Calculated properties

Formula & Space group & Case & Theory & Remark & Result & measured \\
\hline
YRhPtPd & Pmmm & using the ScRhPtPd cell parameters & r2SCAN & - & λ 0.356; mean free path of electrons at 300 K 6.481 nm & - \\
NbF4 & I4/mmm & +1% uniaxial strain along [100] & r2SCAN+rVV10+SOC & - & DOS within ~0.2 eV of E$_{F}$ 0.419 states/eV per atom; strain energy 1.090 meV/atom; σ (uniaxial, tension positive) 2.898 GPa & - \\
SrBiS$_{2}$Cl & C2/m & using the CaBiS$_{2}$Cl cell parameters & DD-RSH-CAM+SOC & - & calculated energy gap 2.75 eV & - \\
K$_{2}$TeCl$_{4}$I$_{2}$ & I4/m & - & r2SCAN & - & directional harmonic mean hole mass ⟨1/m$_{h}$*⟩⁻¹ 1.513 m0 & - \\
CuZn$_{2}$AlTe$_{4}$ & I$\bar{4}$2m & - & r2SCAN & - & directional harmonic mean hole mass ⟨1/m$_{h}$*⟩⁻¹ 0.316 m0 & - \\
ScAlN$_{2}$ & P4/nmm & - & PBEsol & - & formation enthalpy -1.65 eV atom⁻¹ & - \\
SnGe$_{2}$N$_{4}$ & Imma & - & r2SCAN & - & directional harmonic mean hole mass ⟨1/m$_{h}$*⟩⁻¹ 0.718 m0 & - \\
Sc$_{3}$NiGa$_{3}$Ge$_{2}$ & P$\bar{6}$2m & - & SevenNet-0 (machine-learned potential) & without LO-TO splitting & maximum zone-center phonon frequency (no LO-TO splitting) 194 cm⁻¹ & - \\
CdAlSbSe & R3m & - & PBEsol & - & mean atomic volume 28.5 Å³ per atom & - \\
Ti$_{2}$PtIrCu$_{2}$Al$_{2}$ & P$\bar{4}$m2 & - & LDA & doubtful: the average over energy may be far from the value at the Fermi level itself, and can even change the other way & DOS within ~0.2 eV of E$_{F}$ 0.636 states/eV per atom & - \\
Sc$_{4}$Ga$_{3}$N$_{7}$ & R3m & using the Sc$_{4}$In$_{3}$N$_{7}$ cell parameters & PBEsol & without LO-TO splitting & maximum zone-center phonon frequency (no LO-TO splitting) 583 cm⁻¹ & - \\
TiN & P-6m2 & - & LDA & - & formation enthalpy -1.80 eV atom⁻¹ & TiN (face-centred cubic, Fm-3m): formation enthalpy = -80.5 kcal/mol \\
ScCoZn & Imma & - & WC & - & DOS within ~0.2 eV of E$_{F}$ 0.693 states/eV per atom & - \\
SrPtH2 & R-3m & - & PET-MAD-S 1.6 (machine-learned potential) & - & B$_{0}$ 48 GPa & - \\
rhombohedral germanium telluride & - & - & HSE06 & doubtful: it includes the strain energy of another functional's geometry & formation enthalpy -0.04 eV atom⁻¹ & formation enthalpy = -33.4 kJ/mol (298 K) \\
HfMn$_{3}$CuZn & R3m & - & PBEsol & - & speed of sound (longitudinal, polycrystalline) 5.491 km s⁻¹; polycrystalline transverse sound velocity 2.833 km s⁻¹; θ$_{D}$^el 404.4 K & - \\
Al$_{3}$B$_{2}$NAs$_{4}$ & R3m & - & MACE-MPA-0 (machine-learned potential) & - & Voigt–Reuss–Hill shear modulus 34.66 GPa; E$_{Hill}$ 91.08 GPa; C$_{11}$ 117.1 GPa; C$_{12}$ 44.86 GPa; C$_{13}$ 64.53 GPa; C$_{33}$ 175.9 GPa & - \\
Sn$_{2}$AlTaO$_{6}$ & R$\bar{3}$ & - & PBEsol & - & directional harmonic mean hole mass ⟨1/m$_{h}$*⟩⁻¹ 0.424 m0; Voigt–Reuss–Hill shear modulus 64.19 GPa; E$_{Hill}$ 169.5 GPa; C$_{11}$ 254.2 GPa; C$_{12}$ 125.1 GPa & - \\
AuBiS2 & R-3m & -1.5% biaxial strain in the (0001) plane & DSH & - & calculated energy gap 1.72 eV & - \\
BaCuP & P$\bar{6}$m2 & - & PBEsol & without LO-TO splitting & maximum zone-center phonon frequency (no LO-TO splitting) 249 cm⁻¹ & - \\
BaRh2Sn & R-3m & - & r2SCAN & - & lattice parameter a 4.575 Å; lattice constant c 16.77 Å; density ρ 7.567 g/cm^3; nearest-neighbor distance averaged over all atoms 2.788 Å & - \\
PtAg$_{2}$Cu$_{3}$ & P2/m & - & PBEsol & - & mean atomic volume 13.7 Å³ per atom & - \\
K2GeSnBi2 & P3m1 & - & TASK & - & directional harmonic mean hole mass ⟨1/m$_{h}$*⟩⁻¹ 0.408 m0 & - \\
IrCu2Al3 & Cmmm & - & optB86b-vdW & - & calculated energy gap 0.00 eV & - \\